First-principles data

TiY2N (Immm, #71) was studied in r²SCAN, where its bulk modulus equals 76 GPa.
Within r²SCAN, Sc2Zr2N3 (C2/m) is found to have a bulk modulus of 178 GPa.